Simulation summary

## Be3Zn3S5Se in P3m1
AK13 results
⟨ε∞⟩: 4.839
directionally averaged long-wavelength refractive index: 2.200
extraordinary minus ordinary refractive index: 0.030

## Ag2YGaSe4 in No. 82
GGA-PBEsol results
remark: doubtful
⟨ε∞⟩: 7.870
directionally averaged long-wavelength refractive index: 2.805

## Na2YScSe3S in Pm
GGA-PBEsol results
⟨ε∞⟩: 6.552
directionally averaged long-wavelength refractive index: 2.560

## scheelite-type calcium molybdate, +3% biaxial strain parallel to (110)
LDA results
⟨ε∞⟩: 3.927
directionally averaged long-wavelength refractive index: 1.982
lab value: unstrained CaMoO4 (powellite, tetragonal, I41/a): refractive index 1.974 (at 589 nm)

## RaSrPd2O6 in No. 156
LDA results
⟨ε∞⟩: 5.609
directionally averaged long-wavelength refractive index: 2.368
extraordinary minus ordinary refractive index: 0.652

## YSbO4 in Cmmm
GGA-PBEsol results
remark: doubtful
⟨ε∞⟩: 4.274
directionally averaged long-wavelength refractive index: 2.067

## CaZnBr2 in No. 166, at the lattice parameters of CaHgBr2
r²SCAN results
⟨ε∞⟩: 3.078
directionally averaged long-wavelength refractive index: 1.754
extraordinary minus ordinary refractive index: -0.158

## ordered Cd0.4Zn0.6S0.4Se0.6 in No. 44, -1.5% uniaxial deformation along [010]
GGA-PBEsol results
remark: doubtful
⟨ε∞⟩: 7.178
directionally averaged long-wavelength refractive index: 2.679

## ordered Mg0.5Zn0.5S0.75Se0.25 in No. 156, +2% uniaxial deformation along [11-20]
SOGGA results
⟨ε∞⟩: 5.340
directionally averaged long-wavelength refractive index: 2.311

## KAgCaSeS in No. 2
r²SCAN+D3(BJ) results
⟨ε∞⟩: 3.989
directionally averaged long-wavelength refractive index: 1.997

## ordered Cs0.5K0.25Rb0.25AuSe in No. 44
GGA-PBEsol results
⟨ε∞⟩: 4.880
directionally averaged long-wavelength refractive index: 2.209

## Cs2H2FCl3 in Fmm2, +1.2% uniaxial strain along [100]
GGA-PBEsol results
⟨ε∞⟩: 2.436
directionally averaged long-wavelength refractive index: 1.561